Calculated properties

According to AM05, orthorhombic Br3 Cu2 Tl1 in Cmcm, #63 has a lowest optical phonon at the zone centre (negative if imaginary) of 20.65 cm⁻¹.